Relaxed structures from a DFT study of interstitial O near the interface of SiO2 on 4H-SiC(11-20)

They can include metastable forms and reference structures, such as a clean host or a free molecule. Learned potentials proposed many of the starting structures, and made any amorphous part.

A periodic cell (C80H4O58Si106), relaxed in r2SCAN:
248
Lattice="10.6618 0 0 0 10.0772 0 0.455 0.5969 26.1351" pbc="T T T"
C 8.114 2.115 0.523
Si 2.817 0.147 0.617
C 2.837 2.069 0.582
C 6.428 9.518 0.608
Si 8.128 0.212 0.714
Si 4.581 5.182 0.719
C 4.562 7.071 0.661
C 10.061 7.218 0.749
Si 6.353 7.621 0.658
Si 1.031 2.627 0.766
Si 6.34 2.722 0.766
C 0.942 4.525 0.778
C 6.347 4.593 0.813
Si 9.931 5.349 0.787
C 1.098 9.509 0.758
Si 1.187 7.664 0.889
Si 9.029 2.728 2.138
Si 5.455 0.148 2.158
Si 0.134 0.169 2.224
Si 3.705 2.664 2.183
C 3.692 4.548 2.239
C 7.276 7.107 2.22
Si 9.053 7.77 2.237
C 3.683 9.612 2.194
C 9.021 9.657 2.23
C 5.47 2.036 2.255
C 0.128 2.053 2.26
C 9.034 4.619 2.27
Si 1.919 5.158 2.288
Si 7.256 5.222 2.307
Si 3.727 7.708 2.251
C 1.991 7.029 2.374
Si 2.806 0.165 3.747
C 2.799 2.057 3.739
C 8.139 2.087 3.721
C 6.362 9.615 3.723
Si 8.133 0.194 3.759
Si 1.017 2.678 3.794
Si 6.356 2.681 3.782
C 1.022 4.56 3.819
C 6.354 4.571 3.812
Si 4.582 5.197 3.783
Si 9.915 5.212 3.809
C 4.616 7.097 3.778
C 9.919 7.114 3.788
Si 1.041 7.717 3.825
Si 6.384 7.731 3.765
C 1.032 9.607 3.765
Si 0.136 0.167 5.31
Si 5.466 0.166 5.285
C 0.131 2.058 5.326
C 5.466 2.059 5.315
Si 3.687 2.682 5.293
Si 9.019 2.693 5.294
C 3.69 4.573 5.319
C 9.021 4.58 5.334
Si 1.915 5.202 5.342
Si 7.244 5.208 5.338
C 7.255 7.104 5.312
Si 3.701 7.723 5.311
Si 9.026 7.734 5.32
C 3.691 9.612 5.293
C 9.015 9.625 5.302
C 1.924 7.098 5.352
Si 2.798 0.168 6.838
Si 8.127 0.173 6.843
C 2.795 2.062 6.835
C 8.126 2.068 6.839
C 4.584 7.101 6.846
Si 6.358 7.728 6.846
C 6.351 9.616 6.833
Si 1.017 2.687 6.865
Si 6.349 2.687 6.857
C 1.022 4.575 6.875
C 6.353 4.577 6.869
Si 4.578 5.206 6.858
Si 9.909 5.21 6.867
C 9.913 7.107 6.859
Si 1.028 7.728 6.874
C 1.02 9.616 6.853
C 5.456 2.065 8.396
C 10.785 2.067 8.409
Si 3.678 2.687 8.379
Si 9.01 2.692 8.389
C 3.686 4.575 8.395
C 9.018 4.58 8.398
Si 1.911 5.208 8.411
Si 7.242 5.21 8.402
C 1.915 7.105 8.407
C 7.246 7.105 8.386
Si 3.691 7.726 8.381
Si 9.021 7.731 8.393
C 3.681 9.615 8.38
C 9.01 9.62 8.385
Si 5.457 10.247 8.38
Si 10.788 10.251 8.395
C 2.782 2.061 9.908
C 8.114 2.069 9.93
Si 6.338 2.69 9.943
C 6.353 4.579 9.941
Si 4.577 5.206 9.934
Si 9.909 5.212 9.932
C 4.583 7.1 9.907
C 9.914 7.107 9.93
Si 1.024 7.733 9.941
Si 6.358 7.73 9.92
C 1.006 9.624 9.938
C 6.339 9.62 9.922
Si 2.785 10.245 9.921
Si 8.117 10.25 9.924
Si 1.007 2.693 9.956
C 1.023 4.58 9.952
Si 3.659 2.684 11.442
Si 3.693 7.717 11.435
C 5.436 2.07 11.487
C 10.765 2.085 11.518
Si 8.994 2.695 11.471
C 3.686 4.566 11.471
C 9.025 4.584 11.466
Si 1.919 5.214 11.49
Si 7.247 5.211 11.474
C 1.917 7.109 11.475
C 7.268 7.108 11.451
Si 9.039 7.739 11.469
C 3.668 9.607 11.462
C 8.997 9.626 11.462
Si 5.434 10.255 11.461
Si 10.773 10.262 11.482
C 2.724 2.041 12.922
C 4.633 7.041 12.908
C 8.074 2.053 13.005
Si 6.32 2.692 13.046
C 6.365 4.575 13.03
Si 4.584 5.163 13.018
Si 9.936 5.237 12.985
C 9.937 7.12 13.016
Si 6.369 7.743 12.961
Si 1.055 7.75 13.028
C 0.984 9.626 13.02
C 6.294 9.634 12.994
Si 2.75 10.239 12.996
Si 8.073 10.232 12.997
Si 1.006 2.731 13.073
C 1.068 4.629 13.064
Si 3.553 2.598 14.449
Si 3.83 7.687 14.4
Si 8.961 2.737 14.457
C 9.021 4.617 14.494
Si 7.27 5.303 14.511
C 7.243 7.164 14.511
Si 9.003 7.71 14.544
C 3.705 9.529 14.486
C 8.973 9.565 14.481
Si 10.683 10.227 14.524
C 5.342 2.044 14.572
C 10.707 2.045 14.597
C 3.708 4.503 14.606
Si 1.975 5.334 14.619
C 2.051 7.218 14.558
Si 5.433 10.226 14.584
H 8.483 9.943 15.387
H 2.857 2.082 15.643
O 4.722 7.257 15.734
O 0.944 5.068 15.849
O 3.054 9.493 15.818
O 6.173 9.463 15.84
O 5.46 2.696 15.886
O 6.413 5.015 15.875
Si 9.996 5.321 15.935
O 9.683 6.931 15.867
O 0.551 9.486 15.878
O 8.439 2.342 15.98
O 0.326 2.44 16.005
Si 4.969 4.285 16.007
Si 6.255 7.815 15.967
Si 1.774 8.432 15.989
Si 9.671 2.808 16.96
O 9.58 4.428 17.235
O 6.836 7.469 17.445
O 1.655 7.682 17.408
O 4.338 4.589 17.455
O 9.69 2.074 18.363
O 9.455 8.764 18.729
O 8.15 9.436 18.778
Si 7.01 8.244 18.86
Si 4.58 4.142 18.983
Si 1.889 7.711 18.996
O 5.724 9.164 19.127
O 4.165 2.602 19.171
O 3.486 7.819 19.221
O 6.144 4.271 19.34
O 1.088 8.936 19.691
O 3.445 10.31 19.663
O 1.474 6.359 19.785
Si 9.359 2.105 19.938
Si 4.33 9.012 19.893
O 3.713 5.022 20
O 7.297 7.264 20.104
Si 10.231 9.256 20.111
Si 3.314 1.718 20.203
O 1.775 2.182 20.216
O 7.807 2.422 20.218
O 9.877 0.691 20.496
Si 6.925 3.704 20.644
O 10.174 3.232 20.757
Si 2.482 5.63 20.838
O 7.782 4.943 21.211
Si 0.992 3.025 21.347
O 9.842 8.44 21.431
Si 7.233 6.427 21.5
O 4.568 8.712 21.46
O 1.656 4.472 21.579
O 3.8 1.795 21.738
O 5.884 3.298 21.795
O 3.075 6.606 21.989
O 5.709 6.423 22.06
Si 4.444 7.384 22.375
Si 5.05 2.225 22.648
O 8.158 7.026 22.68
O 1.032 2.265 22.793
Si 9.038 8.368 22.82
O 5.94 0.933 22.971
O 8.037 9.591 23.127
Si 7.222 0.665 23.917
O 8.107 2.027 23.932
O 4.447 7.848 23.921
O 4.541 2.887 24.022
O 10.067 3.768 24.049
O 10.151 8.257 23.994
Si 0.877 3.111 24.166
O 2.239 4.001 24.353
O 7.613 4.562 24.428
Si 8.668 3.306 24.748
Si 3.658 3.65 25.121
Si 3.979 8.334 25.38
Si 10.316 8.972 25.422
O 6.494 10.466 25.37
O 4.335 5.081 25.531
Si 7.78 5.79 25.505
O 7.459 7.413 25.46
O 0.985 9.944 25.53
O 3.886 9.974 25.478
O 9.167 10.111 25.532
O 0.769 2.435 25.64
H 6.027 2.879 25.735
O 9.389 5.645 25.685
O 2.487 7.732 25.705
H 1.923 5.518 26.042

A periodic cell (C80H4O58Si106, charge -1, net moment 1 μB), relaxed in r2SCAN:
248
Lattice="10.6618 0 0 0 10.0772 0 0.455 0.5969 26.1351" pbc="T T T"
C 8.098 2.103 0.522
Si 2.794 0.161 0.627
C 2.81 2.081 0.596
C 6.408 9.512 0.623
Si 8.108 0.207 0.719
Si 4.571 5.186 0.7
C 4.541 7.077 0.652
Si 6.335 7.62 0.665
Si 1.012 2.641 0.777
Si 6.326 2.726 0.752
C 0.928 4.537 0.78
C 6.34 4.599 0.788
Si 9.915 5.357 0.772
C 10.044 7.224 0.758
C 1.078 9.52 0.772
Si 1.164 7.676 0.904
Si 9.011 2.732 2.128
Si 0.115 0.179 2.229
Si 5.441 0.154 2.157
C 5.455 2.044 2.248
Si 3.691 2.674 2.18
C 3.682 4.558 2.229
C 7.262 7.108 2.223
Si 3.714 7.716 2.244
Si 9.037 7.774 2.237
C 3.669 9.621 2.196
C 9.006 9.661 2.235
C 0.108 2.062 2.267
C 9.02 4.623 2.256
Si 1.908 5.169 2.283
Si 7.242 5.226 2.288
C 1.979 7.038 2.38
Si 2.793 0.174 3.744
C 2.786 2.067 3.736
C 8.124 2.095 3.715
C 6.349 9.622 3.72
Si 8.118 0.202 3.756
Si 1.004 2.688 3.792
Si 6.342 2.689 3.771
C 1.011 4.569 3.812
C 6.343 4.578 3.798
Si 4.572 5.206 3.77
Si 9.903 5.219 3.795
C 4.606 7.106 3.77
C 9.909 7.12 3.784
Si 1.029 7.727 3.824
Si 6.373 7.738 3.758
C 1.02 9.617 3.766
Si 0.125 0.178 5.306
Si 5.456 0.176 5.276
C 0.119 2.068 5.323
C 5.455 2.069 5.305
Si 3.676 2.692 5.285
Si 9.008 2.702 5.285
C 3.681 4.583 5.307
C 9.012 4.589 5.321
Si 1.907 5.212 5.332
Si 7.236 5.217 5.321
C 1.916 7.108 5.346
C 7.247 7.113 5.301
Si 3.693 7.733 5.301
Si 9.017 7.742 5.312
C 3.681 9.622 5.287
C 9.006 9.634 5.296
Si 2.79 0.179 6.83
Si 8.119 0.184 6.834
C 2.786 2.074 6.826
C 8.117 2.078 6.829
Si 6.34 2.698 6.844
Si 4.572 5.217 6.844
C 4.579 7.112 6.833
C 9.908 7.117 6.846
Si 6.353 7.739 6.831
C 1.013 9.627 6.845
C 6.343 9.627 6.819
Si 1.009 2.698 6.858
C 1.016 4.586 6.864
C 6.346 4.587 6.852
Si 9.903 5.221 6.852
Si 1.022 7.739 6.865
C 5.45 2.077 8.379
C 10.779 2.079 8.399
Si 3.672 2.699 8.367
Si 9.004 2.704 8.378
C 3.683 4.588 8.38
C 9.014 4.592 8.381
Si 1.908 5.22 8.398
Si 7.239 5.222 8.382
C 1.913 7.116 8.392
C 7.244 7.117 8.362
Si 3.688 7.738 8.368
Si 9.018 7.743 8.379
C 3.676 9.627 8.366
C 9.006 9.632 8.372
Si 5.452 10.26 8.363
Si 10.782 10.262 8.386
C 2.778 2.075 9.894
C 8.111 2.081 9.915
Si 1.004 2.705 9.948
Si 6.335 2.704 9.925
C 1.022 4.592 9.935
C 6.353 4.592 9.917
Si 4.577 5.22 9.918
Si 9.91 5.225 9.915
C 4.584 7.114 9.887
C 9.917 7.12 9.908
Si 1.025 7.745 9.927
Si 6.359 7.744 9.894
C 1.003 9.637 9.924
C 6.337 9.634 9.896
Si 2.781 10.259 9.909
Si 8.114 10.263 9.91
Si 3.658 2.7 11.428
C 9.028 4.597 11.444
Si 7.251 5.228 11.447
C 7.274 7.123 11.408
Si 3.696 7.732 11.42
Si 9.044 7.752 11.449
C 3.667 9.623 11.442
C 8.997 9.639 11.444
Si 5.432 10.272 11.433
C 5.434 2.086 11.463
C 10.764 2.097 11.507
Si 8.994 2.709 11.459
C 3.689 4.581 11.452
Si 1.923 5.227 11.474
C 1.923 7.122 11.451
Si 10.77 10.274 11.472
C 2.724 2.058 12.905
C 4.642 7.06 12.883
Si 6.378 7.76 12.918
C 8.076 2.067 12.987
Si 6.324 2.715 13.02
C 1.077 4.64 13.042
C 6.373 4.594 12.995
Si 4.593 5.184 12.999
Si 9.946 5.25 12.966
C 9.952 7.132 12.985
Si 1.069 7.76 13.01
C 0.985 9.637 13.002
C 6.293 9.653 12.951
Si 8.073 10.246 12.982
Si 2.747 10.254 12.98
Si 1.007 2.744 13.067
Si 3.558 2.627 14.43
Si 8.963 2.75 14.445
C 7.26 7.187 14.433
Si 3.861 7.707 14.394
C 5.34 2.073 14.529
C 9.031 4.628 14.465
Si 7.286 5.335 14.471
C 2.075 7.223 14.527
Si 9.013 7.717 14.518
C 3.697 9.547 14.46
C 8.979 9.574 14.46
Si 10.688 10.228 14.518
Si 5.42 10.261 14.531
C 10.708 2.048 14.595
C 3.724 4.525 14.589
Si 1.99 5.347 14.6
H 8.484 9.937 15.369
H 2.862 2.105 15.621
O 4.786 7.311 15.709
O 6.446 5.019 15.825
O 0.956 5.051 15.816
O 9.722 6.93 15.814
O 3.05 9.494 15.794
O 6.188 9.542 15.764
O 5.467 2.703 15.853
Si 10.009 5.32 15.915
Si 6.332 7.898 15.918
O 0.555 9.467 15.862
O 0.313 2.422 16.01
O 8.428 2.357 15.958
Si 5.007 4.302 15.988
Si 1.782 8.409 15.973
Si 9.652 2.803 16.962
O 9.601 4.425 17.212
O 7.185 7.661 17.211
O 1.666 7.585 17.345
O 4.426 4.621 17.44
O 9.615 2.056 18.356
O 7.179 6.077 18.781
Si 4.506 4.135 18.972
Si 1.738 7.697 18.965
Si 7.238 7.721 18.951
O 8.692 8.548 18.983
O 5.855 8.658 19.01
O 3.605 2.808 19.087
O 3.266 8.065 19.244
O 5.983 3.77 19.447
O 0.639 8.772 19.43
O 4.085 10.424 19.631
O 1.49 6.309 19.788
Si 4.517 8.888 19.829
O 3.894 5.263 19.939
Si 9.348 1.984 19.951
Si 9.81 9.008 20.033
Si 3.367 1.645 20.171
O 9.649 0.491 20.406
O 1.764 1.617 20.386
O 7.858 2.38 20.364
O 10.295 3.022 20.746
Si 6.916 3.622 20.746
O 7.235 7.512 20.676
Si 2.546 5.563 20.779
O 7.708 4.948 21.185
Si 1.107 2.767 21.321
O 1.883 4.19 21.312
O 4.606 8.517 21.407
O 9.775 8.288 21.483
O 3.888 1.949 21.668
Si 7.189 6.367 21.763
O 3.036 6.471 22.04
O 6.046 3.288 22.055
O 5.677 6.26 22.379
Si 4.411 7.272 22.41
Si 5.074 2.206 22.704
O 1.09 2.206 22.855
Si 9.001 8.238 22.883
O 5.885 0.851 23.003
O 8.199 6.825 22.978
O 7.98 9.462 23.187
Si 7.188 0.582 23.921
O 8.079 1.948 23.944
O 4.339 7.885 23.908
O 10.035 3.707 24.025
O 10.172 8.253 24.015
O 4.474 2.797 24.077
Si 0.863 3.098 24.173
O 2.205 4.023 24.359
O 7.596 4.506 24.442
Si 8.639 3.245 24.732
Si 3.622 3.648 25.125
Si 3.94 8.349 25.377
Si 10.308 8.977 25.427
O 6.461 10.437 25.391
O 4.319 5.073 25.521
Si 7.782 5.789 25.457
O 7.453 7.417 25.486
O 0.968 9.96 25.548
O 3.853 9.988 25.49
O 9.148 10.101 25.546
O 0.749 2.449 25.659
H 6.008 2.865 25.734
O 9.391 5.647 25.657
O 2.456 7.741 25.726
H 1.909 5.523 26.041

A periodic cell (C80H4O58Si106, charge +1, net moment 1 μB), relaxed in r2SCAN:
248
Lattice="10.6618 0 0 0 10.0772 0 0.455 0.5969 26.1351" pbc="T T T"
C 8.112 2.116 0.522
Si 2.815 0.151 0.614
C 2.835 2.072 0.581
C 6.425 9.52 0.605
Si 8.126 0.214 0.71
Si 4.578 5.184 0.714
C 4.559 7.074 0.661
C 10.058 7.22 0.75
Si 6.35 7.623 0.654
Si 1.029 2.63 0.762
Si 6.338 2.724 0.762
C 0.94 4.527 0.777
C 6.344 4.595 0.811
Si 9.928 5.351 0.783
C 1.096 9.511 0.757
Si 1.184 7.666 0.887
Si 9.027 2.73 2.133
Si 0.131 0.172 2.223
Si 5.453 0.15 2.154
Si 3.703 2.666 2.179
C 3.689 4.55 2.238
C 7.274 7.109 2.22
Si 3.725 7.711 2.248
Si 9.05 7.772 2.235
C 3.68 9.614 2.194
C 9.018 9.659 2.23
C 5.468 2.038 2.254
C 0.126 2.055 2.26
C 9.031 4.62 2.269
Si 1.916 5.161 2.285
Si 7.253 5.224 2.302
C 1.989 7.031 2.375
Si 2.804 0.167 3.744
C 2.797 2.059 3.739
C 8.137 2.089 3.721
C 6.359 9.617 3.724
Si 8.13 0.197 3.756
Si 1.016 2.681 3.791
Si 6.354 2.683 3.778
C 1.019 4.562 3.82
C 6.351 4.573 3.812
Si 4.579 5.2 3.778
Si 9.912 5.214 3.805
C 4.614 7.099 3.778
C 9.917 7.116 3.789
Si 1.038 7.72 3.823
Si 6.381 7.733 3.761
C 1.03 9.609 3.766
Si 0.134 0.17 5.307
Si 5.464 0.168 5.281
C 0.129 2.06 5.327
C 5.464 2.061 5.315
Si 3.685 2.685 5.288
Si 9.018 2.696 5.289
C 3.687 4.575 5.319
C 9.018 4.582 5.335
Si 1.913 5.205 5.337
Si 7.242 5.211 5.332
C 7.253 7.106 5.313
Si 3.7 7.725 5.308
Si 9.024 7.736 5.317
C 3.689 9.614 5.294
C 9.014 9.627 5.303
C 1.922 7.1 5.353
Si 2.797 0.17 6.835
Si 8.126 0.175 6.84
C 2.793 2.064 6.835
C 8.124 2.069 6.841
C 4.582 7.103 6.848
Si 6.357 7.73 6.843
C 6.35 9.618 6.835
Si 1.016 2.69 6.86
Si 6.348 2.69 6.851
C 1.02 4.578 6.877
C 6.35 4.578 6.87
Si 4.576 5.209 6.853
Si 9.908 5.214 6.862
C 9.911 7.109 6.861
Si 1.027 7.73 6.871
C 1.019 9.619 6.855
C 5.453 2.066 8.397
C 10.783 2.07 8.41
Si 3.675 2.69 8.372
Si 9.009 2.695 8.383
C 3.685 4.578 8.396
C 9.016 4.582 8.4
Si 1.91 5.212 8.406
Si 7.242 5.214 8.395
C 1.914 7.108 8.409
C 7.245 7.107 8.387
Si 3.69 7.729 8.378
Si 9.02 7.734 8.391
C 3.68 9.617 8.382
C 9.01 9.623 8.387
Si 5.456 10.248 8.376
Si 10.786 10.253 8.391
C 2.778 2.063 9.908
C 8.112 2.07 9.933
Si 1.004 2.698 9.95
Si 6.339 2.694 9.93
C 6.352 4.58 9.942
Si 4.576 5.211 9.928
Si 9.909 5.216 9.928
C 4.583 7.103 9.91
C 9.914 7.11 9.932
Si 1.024 7.736 9.939
Si 6.359 7.731 9.917
C 1.006 9.628 9.94
C 6.34 9.621 9.925
Si 2.784 10.247 9.918
Si 8.117 10.251 9.922
C 1.021 4.583 9.954
Si 3.654 2.691 11.429
Si 3.692 7.72 11.434
C 5.43 2.068 11.485
C 10.762 2.088 11.524
Si 8.991 2.701 11.466
C 3.686 4.57 11.472
C 9.025 4.585 11.47
Si 1.918 5.221 11.486
Si 7.25 5.213 11.466
C 1.918 7.113 11.477
C 7.27 7.107 11.454
Si 9.043 7.74 11.469
C 3.669 9.61 11.466
C 8.999 9.628 11.465
Si 5.435 10.251 11.458
Si 10.774 10.265 11.481
C 2.726 2.045 12.921
C 4.635 7.048 12.913
C 8.064 2.049 13.018
Si 6.319 2.7 13.009
C 6.362 4.571 13.033
Si 4.585 5.17 13.011
Si 9.937 5.242 12.987
C 9.94 7.124 13.02
Si 6.377 7.737 12.964
Si 1.059 7.756 13.027
C 0.988 9.632 13.022
C 6.3 9.63 12.995
Si 2.753 10.244 12.993
Si 8.081 10.228 13
Si 0.998 2.741 13.071
C 1.071 4.636 13.066
Si 3.527 2.624 14.441
Si 3.844 7.684 14.413
Si 8.961 2.742 14.466
C 9.027 4.619 14.497
Si 7.28 5.299 14.513
C 7.246 7.157 14.519
C 3.704 9.549 14.502
C 8.976 9.565 14.487
Si 10.687 10.23 14.527
C 5.341 2.03 14.616
C 10.709 2.049 14.598
C 3.712 4.509 14.608
Si 1.972 5.346 14.619
C 2.061 7.234 14.562
Si 9.009 7.708 14.55
Si 5.47 10.203 14.59
H 8.492 9.945 15.395
H 2.867 2.091 15.649
O 4.73 7.252 15.745
O 3.063 9.511 15.814
O 5.493 2.687 15.858
O 6.421 4.985 15.873
O 0.951 5.079 15.852
Si 10 5.324 15.945
O 9.689 6.934 15.871
O 6.187 9.448 15.852
O 0.56 9.499 15.882
O 8.441 2.343 15.984
O 0.326 2.448 15.999
Si 4.96 4.306 16.012
Si 6.269 7.8 15.987
Si 1.776 8.443 16.004
Si 9.674 2.807 16.971
O 9.585 4.428 17.238
O 1.665 7.688 17.411
O 4.33 4.561 17.455
O 6.847 7.444 17.455
O 9.696 2.067 18.365
O 9.463 8.752 18.728
O 8.157 9.421 18.765
Si 7.019 8.231 18.873
Si 4.578 4.131 18.998
Si 1.893 7.71 19.008
O 5.728 9.15 19.115
O 4.152 2.595 19.174
O 3.492 7.812 19.217
O 6.146 4.257 19.329
O 1.091 8.935 19.694
O 3.454 10.302 19.655
O 1.475 6.354 19.785
Si 9.359 2.097 19.945
Si 4.338 9.003 19.894
O 3.717 5.031 19.995
O 7.302 7.256 20.116
Si 10.231 9.246 20.117
Si 3.308 1.703 20.209
O 1.767 2.16 20.218
O 7.806 2.414 20.211
O 9.871 0.681 20.496
Si 6.924 3.695 20.642
O 10.174 3.225 20.758
Si 2.482 5.625 20.842
O 7.779 4.932 21.211
Si 0.992 3.013 21.35
O 9.84 8.428 21.431
Si 7.234 6.416 21.512
O 4.578 8.702 21.457
O 1.665 4.458 21.572
O 3.793 1.781 21.742
O 5.872 3.289 21.781
O 3.074 6.604 21.989
O 5.709 6.413 22.067
Si 4.446 7.378 22.378
Si 5.046 2.218 22.648
O 8.161 7.015 22.69
O 1.029 2.258 22.796
Si 9.038 8.361 22.824
O 5.94 0.929 22.968
O 8.036 9.584 23.127
Si 7.222 0.661 23.914
O 8.107 2.024 23.931
O 4.446 7.848 23.921
O 4.541 2.886 24.02
O 10.065 3.768 24.047
O 10.153 8.255 23.994
Si 0.874 3.109 24.166
O 2.236 3.999 24.351
O 7.608 4.56 24.426
Si 8.665 3.306 24.743
Si 3.656 3.651 25.116
Si 3.976 8.336 25.378
Si 10.314 8.972 25.42
O 6.493 10.467 25.37
O 4.332 5.082 25.529
Si 7.777 5.791 25.499
O 7.457 7.415 25.459
O 0.983 9.946 25.534
O 3.884 9.976 25.477
O 9.166 10.112 25.531
O 0.764 2.436 25.642
H 6.024 2.876 25.734
O 9.386 5.646 25.683
O 2.485 7.734 25.706
H 1.92 5.521 26.041

A periodic cell (C80H4O58Si106, net moment 2 μB), relaxed in r2SCAN:
248
Lattice="10.6618 0 0 0 10.0772 0 0.455 0.5969 26.1351" pbc="T T T"
C 8.097 2.105 0.522
Si 2.793 0.163 0.625
C 2.81 2.083 0.596
C 6.407 9.514 0.623
Si 8.107 0.209 0.717
Si 4.57 5.188 0.697
C 4.539 7.079 0.653
Si 6.333 7.621 0.663
Si 1.012 2.643 0.775
Si 6.326 2.728 0.75
C 0.927 4.539 0.779
C 6.338 4.6 0.787
Si 9.913 5.358 0.769
C 10.042 7.225 0.76
C 1.077 9.522 0.773
Si 1.162 7.677 0.903
Si 9.01 2.734 2.125
Si 0.113 0.182 2.227
Si 5.439 0.156 2.154
C 5.454 2.046 2.249
Si 3.69 2.677 2.177
C 3.68 4.56 2.229
C 7.26 7.11 2.224
Si 3.712 7.718 2.241
Si 9.035 7.776 2.235
C 3.667 9.623 2.197
C 9.004 9.663 2.235
C 0.107 2.065 2.268
C 9.018 4.625 2.257
Si 1.907 5.172 2.279
Si 7.24 5.227 2.284
C 1.978 7.04 2.381
Si 2.791 0.177 3.741
C 2.784 2.069 3.737
C 8.123 2.097 3.717
C 6.347 9.625 3.722
Si 8.116 0.204 3.753
Si 1.003 2.691 3.789
Si 6.341 2.692 3.768
C 1.009 4.571 3.813
C 6.341 4.58 3.799
Si 4.571 5.209 3.766
Si 9.901 5.222 3.791
C 4.604 7.108 3.772
C 9.907 7.122 3.786
Si 1.027 7.729 3.821
Si 6.37 7.74 3.755
C 1.018 9.619 3.767
Si 0.123 0.18 5.302
Si 5.454 0.178 5.272
C 0.117 2.071 5.324
C 5.452 2.071 5.306
Si 3.674 2.696 5.28
Si 9.006 2.705 5.28
C 3.679 4.585 5.309
C 9.009 4.591 5.322
Si 1.905 5.216 5.327
Si 7.234 5.22 5.316
C 1.914 7.111 5.348
C 7.245 7.115 5.303
Si 3.691 7.736 5.298
Si 9.015 7.745 5.308
C 3.679 9.624 5.288
C 9.004 9.636 5.298
Si 2.788 0.182 6.825
Si 8.117 0.187 6.83
C 2.784 2.076 6.826
C 8.114 2.081 6.831
Si 6.339 2.701 6.837
Si 4.57 5.221 6.839
Si 9.901 5.225 6.848
C 4.576 7.115 6.835
C 9.906 7.12 6.848
Si 6.35 7.742 6.827
C 1.011 9.63 6.847
C 6.341 9.63 6.822
Si 1.007 2.701 6.853
C 1.013 4.589 6.866
C 6.343 4.589 6.853
Si 1.02 7.742 6.861
C 5.445 2.079 8.381
C 10.775 2.082 8.401
Si 3.668 2.703 8.36
Si 9.002 2.708 8.372
C 3.68 4.591 8.382
C 9.011 4.595 8.384
Si 1.905 5.225 8.393
Si 7.238 5.227 8.375
C 1.911 7.12 8.395
C 7.242 7.12 8.364
Si 3.685 7.742 8.363
Si 9.017 7.746 8.375
C 3.674 9.63 8.369
C 9.004 9.635 8.374
Si 5.449 10.261 8.358
Si 10.78 10.266 8.381
C 2.772 2.079 9.894
C 8.107 2.084 9.918
Si 0.998 2.711 9.94
Si 6.334 2.709 9.911
C 1.019 4.597 9.937
C 6.349 4.594 9.919
Si 4.574 5.227 9.91
Si 9.908 5.23 9.911
C 4.582 7.119 9.891
C 9.915 7.123 9.911
Si 1.023 7.749 9.923
Si 6.358 7.746 9.89
C 1.001 9.642 9.926
C 6.336 9.636 9.899
Si 2.778 10.262 9.903
Si 8.113 10.265 9.906
Si 3.65 2.709 11.413
C 9.026 4.6 11.45
Si 7.252 5.231 11.439
C 7.274 7.123 11.41
Si 3.693 7.737 11.418
Si 9.046 7.754 11.447
C 3.665 9.628 11.447
C 8.996 9.643 11.446
Si 5.431 10.269 11.427
C 5.425 2.086 11.46
C 10.758 2.102 11.512
Si 8.988 2.716 11.453
C 3.687 4.588 11.453
Si 1.919 5.235 11.468
C 1.922 7.128 11.454
Si 10.769 10.278 11.468
C 2.722 2.066 12.902
C 4.642 7.069 12.889
Si 6.386 7.754 12.918
C 8.062 2.065 13.001
Si 6.321 2.723 12.977
C 1.077 4.649 13.045
C 6.367 4.59 13
Si 4.592 5.192 12.99
Si 9.945 5.258 12.967
C 9.953 7.139 12.99
Si 1.069 7.77 13.007
C 0.986 9.646 13.005
C 6.298 9.649 12.95
Si 8.081 10.243 12.983
Si 2.745 10.264 12.973
Si 0.995 2.755 13.064
Si 3.525 2.657 14.418
C 7.26 7.181 14.439
Si 3.876 7.702 14.408
Si 8.961 2.757 14.454
C 9.034 4.632 14.47
Si 7.293 5.331 14.474
C 2.085 7.244 14.53
Si 9.017 7.717 14.524
C 3.688 9.572 14.479
C 8.979 9.577 14.466
Si 5.462 10.237 14.53
Si 10.689 10.235 14.52
C 5.332 2.06 14.573
C 10.708 2.054 14.595
C 3.725 4.534 14.589
Si 1.984 5.361 14.597
H 8.491 9.943 15.378
H 2.871 2.121 15.629
O 4.791 7.309 15.724
O 5.508 2.696 15.814
O 6.449 4.991 15.826
O 0.962 5.068 15.819
O 9.731 6.936 15.817
O 3.055 9.518 15.784
O 6.196 9.529 15.777
Si 10.011 5.326 15.926
Si 6.347 7.883 15.937
O 0.564 9.485 15.866
O 0.314 2.435 16.002
O 8.431 2.361 15.965
Si 4.992 4.327 15.991
Si 1.779 8.422 15.989
Si 9.657 2.805 16.975
O 9.607 4.427 17.216
O 7.208 7.641 17.214
O 1.677 7.592 17.348
O 4.408 4.582 17.439
O 9.627 2.049 18.358
O 7.2 6.064 18.775
Si 4.506 4.117 18.989
Si 1.743 7.693 18.978
Si 7.249 7.707 18.971
O 8.696 8.541 18.988
O 5.858 8.635 18.999
O 3.615 2.788 19.097
O 3.273 8.056 19.24
O 5.996 3.773 19.429
O 0.641 8.767 19.429
O 4.093 10.411 19.628
O 1.493 6.301 19.786
Si 4.527 8.875 19.831
O 3.894 5.257 19.933
Si 9.352 1.978 19.958
Si 9.813 9.001 20.041
Si 3.367 1.623 20.183
O 9.652 0.485 20.408
O 1.762 1.605 20.384
O 7.858 2.375 20.353
O 10.299 3.018 20.745
Si 6.917 3.615 20.741
O 7.234 7.499 20.682
Si 2.547 5.554 20.783
O 7.707 4.94 21.186
Si 1.11 2.756 21.324
O 1.89 4.177 21.307
O 4.616 8.504 21.406
O 9.777 8.278 21.487
O 3.878 1.922 21.681
Si 7.19 6.355 21.774
O 6.029 3.279 22.034
O 3.039 6.465 22.038
O 5.678 6.25 22.387
Si 4.414 7.264 22.416
Si 5.071 2.196 22.706
O 1.089 2.199 22.856
Si 9.004 8.233 22.888
O 5.89 0.847 23.002
O 8.202 6.819 22.984
O 7.983 9.458 23.186
Si 7.192 0.578 23.922
O 8.08 1.947 23.943
O 4.338 7.884 23.909
O 10.035 3.707 24.022
O 10.176 8.25 24.018
O 4.479 2.799 24.077
Si 0.862 3.095 24.173
O 2.205 4.02 24.357
O 7.594 4.505 24.441
Si 8.639 3.245 24.729
Si 3.623 3.648 25.122
Si 3.938 8.351 25.377
Si 10.308 8.978 25.428
O 6.461 10.437 25.391
O 4.317 5.075 25.521
Si 7.781 5.79 25.454
O 7.452 7.418 25.486
O 3.853 9.99 25.49
O 9.147 10.102 25.546
O 0.968 9.962 25.55
O 0.746 2.449 25.661
H 6.006 2.862 25.734
O 9.39 5.646 25.656
O 2.455 7.741 25.727
H 1.908 5.524 26.04
